Calculated properties

rhombohedral PdSrBaSi (R3m) by r2SCAN+rVV10 => Bader volume averaged over Ba sites 42.1 Å³, Bader volume averaged over Sr sites 41.1 Å³, Bader volume averaged over Pd sites 27.7 Å³, Bader volume averaged over Si sites 28.5 Å³
tetragonal BeCaAsF (P4/nmm) by DFT-r2SCAN => Bader volume averaged over Ca sites 12.3 Å³, Bader volume averaged over Be sites 2.6 Å³, Bader volume averaged over As sites 34.3 Å³, Bader volume averaged over F sites 12.8 Å³